{"formula": "sinoite (Si₂N₂O)", "case": "Al on the Si site complexed with C on the N site", "xc": "PBE0", "(-/0) defect level above the top of the valence band [eV]": 1.62, "(2-/-) defect level above the top of the valence band [eV]": 4.22}
{"formula": "SrY₂Si₃O₁₀", "sg": "No. 2", "case": "N on the O site, most favourable growth environment for this defect, position 2i, (x, y, z) = (0.24, 0.89, 0.49)", "xc": "r2SCAN with HSE06 band edges", "defect formation energy E^f for a mid-gap Fermi level [eV]": 1.42}